{"formula": "IrKS2", "sg": "R-3m", "xc": "r²SCAN", "bulk modulus K [GPa]": 78}
{"formula": "ScTe2", "sg": "Immm", "case": "+0.5% uniaxial deformation along [010]", "xc": "r²SCAN", "near-Fermi-level density of states (DOS, window half-width ≈ 0.2 eV) [states/eV per atom]": 0.305, "applied uniaxial stress (σ > 0 for tension) [GPa]": 0.513}
{"formula": "CoNi4Fe3", "sg": "Cmm2", "xc": "PET-OMat-S (machine-learned potential)", "remark": "without LO-TO splitting", "highest optical phonon frequency at Γ [1/cm]": 293}
{"formula": "Sn6Ge2TeSe7", "sg": "I4/mmm", "xc": "r²SCAN", "unit-cell parameter a [Å]": 5.969, "lattice parameter c [Å]": 23.93, "ρ [g/cc]": 5.990, "average nearest-neighbor distance ⟨dNN⟩ [Å]": 2.931}
{"formula": "alpha-KrF2", "sg": "I4/mmm", "case": "at 2 GPa", "xc": "r2SCAN+rVV10", "calculated bandgap energy [eV]": 3.16}
{"formula": "Na2PtC6N6", "sg": "P-31m", "case": "+0.5% biaxial strain in the (0001) plane", "xc": "mTASK", "remark": "doubtful", "effective mass of electrons [mₑ]": 4.89}
{"formula": "TaCuF6", "sg": "P42/mcm", "xc": "r²SCAN", "effective mass of electrons [mₑ]": 2.76}
{"formula": "Ga2Cu3Ni3", "sg": "Pmmm", "xc": "r²SCAN", "formation energy from the elements [eV/atom]": -0.22}
{"formula": "GaBN2", "sg": "P-6m2", "case": "external pressure of 4 GPa", "xc": "TASK", "effective mass of electrons [mₑ]": 0.54}
{"formula": "Al2GaSb3", "sg": "P3m1", "xc": "r²SCAN", "Hill-averaged shear modulus GH [GPa]": 32.59, "Hill-averaged Young's modulus [GPa]": 81.63, "C11 [GPa]": 102.8, "C12 [GPa]": 36.10, "C13 [GPa]": 24.04}
{"formula": "PtTa", "sg": "Pm-3m", "case": "fixed TaCo cell", "xc": "HSE06", "near-Fermi-level density of states (DOS, window half-width ≈ 0.2 eV) [states/eV per atom]": 0.893, "mean magnitude of the group velocity on the Fermi surface [10⁵ m/s]": 6.487}
{"formula": "Pd2S3", "sg": "R-3m", "xc": "rVV10", "C33 [GPa]": 88.66, "C44 [GPa]": 35.88, "Poisson's ratio νH in the Hill approximation": 0.319}
{"formula": "lanthanum yttrium oxide (LaYO3)", "sg": "R-3", "xc": "DD-r2SCANH", "calculated bandgap energy [eV]": 6.38}
{"formula": "BiSc2SbS6", "sg": "Cm", "xc": "rVV10", "formation energy from the elements [eV/atom]": -1.21}
{"formula": "Pt2PbSi2", "sg": "P63/mmc", "xc": "PBEsol", "near-Fermi-level density of states (DOS, window half-width ≈ 0.2 eV) [states/eV per atom]": 0.342}
{"formula": "Al2ScB6", "sg": "P6/mmm", "xc": "MACE-MPA-0 (machine-learned potential)", "bulk modulus K [GPa]": 208}
{"formula": "ordered Mg0.5Hg0.5S", "sg": "Cm", "case": "-2% (001) biaxial strain", "xc": "PET-OMat-S (machine-learned potential)", "cell volume per atom [A^3/atom]": 24.5}
{"formula": "Cd4SrBaO6", "sg": "C2/m", "xc": "HSE06", "calculated bandgap energy [eV]": 2.20}
{"formula": "Pd3Ni3Cd2", "sg": "Pmmm", "xc": "MACE-MPA-0 (machine-learned potential)", "cell volume per atom [A^3/atom]": 14.9}
{"formula": "Ru2RhNi2Co5", "sg": "R-3m", "xc": "r²SCAN", "near-Fermi-level density of states (DOS, window half-width ≈ 0.2 eV) [states/eV per atom]": 0.862, "spin polarization ratio near the Fermi energy [%]": -74.70, "maximum atom-resolved spin moment [μB]": 2.193}
{"formula": "IrLaAs", "sg": "I41md", "xc": "v2-sregTM", "remark": "doubtful: the average over energy may be far from the value at the Fermi level itself, and can even change the other way", "near-Fermi-level density of states (DOS, window half-width ≈ 0.2 eV) [states/eV per atom]": 0.566}
{"formula": "Nb5C4N", "sg": "R-3m", "xc": "r²SCAN", "formation energy from the elements [eV/atom]": -0.79}
{"formula": "MnCuO2", "sg": "P-1", "xc": "PBEsol", "remark": "doubtful", "hole effective mass (harmonic mean over directions) [mₑ]": 2.392}
{"formula": "MoNb5", "sg": "P4/mmm", "xc": "OFR2", "near-Fermi-level density of states (DOS, window half-width ≈ 0.2 eV) [states/eV per atom]": 1.181}
{"formula": "PtLuLiGe", "sg": "F-43m", "case": "fixed LiLuNiGe cell", "xc": "optB86b-vdW", "calculated bandgap energy [eV]": 1.06}
{"formula": "thallium hexafluoroantimonate (TlSbF6)", "sg": "R-3", "xc": "PBEsol", "remark": "without LO-TO splitting", "highest optical phonon frequency at Γ [1/cm]": 622}
{"formula": "MgPbS2", "sg": "I-42d", "xc": "PET-MAD-S 1.6 (machine-learned potential)", "min. optical phonon freq. at Γ (imag. as negative) [1/cm]": 46.17}
{"formula": "Au5Pt", "sg": "P-62m", "case": "-1% uniaxial deformation along [1-100]", "xc": "r²SCAN", "unit-cell parameter a [Å]": 4.934, "lattice parameter c [Å]": 4.845, "ρ [g/cc]": 19.05, "average nearest-neighbor distance ⟨dNN⟩ [Å]": 2.821, "min. Au–1NN distance [Å]": 2.796, "maximum distance from Au to its first-shell neighbors [Å]": 2.941}
{"formula": "VNa2RbO4", "sg": "I-42m", "case": "fixed KNa2VO4 cell", "xc": "DD-r2SCANH", "calculated bandgap energy [eV]": 7.60}
{"formula": "BaSrSbI", "sg": "R3m", "xc": "r²SCAN", "hole effective mass (harmonic mean over directions) [mₑ]": 0.680, "Hill-averaged shear modulus GH [GPa]": 13.18, "Hill-averaged Young's modulus [GPa]": 33.12, "C11 [GPa]": 44.23, "C12 [GPa]": 14.46}
{"formula": "HfPdAgAl", "sg": "P-43m", "xc": "LDA", "near-Fermi-level density of states (DOS, window half-width ≈ 0.4 eV) [states/eV per atom]": 0.423}
{"formula": "Pb3SiC6", "sg": "R3m", "xc": "vdW-DF", "near-Fermi-level density of states (DOS, window half-width ≈ 0.2 eV) [states/eV per atom]": 0.283}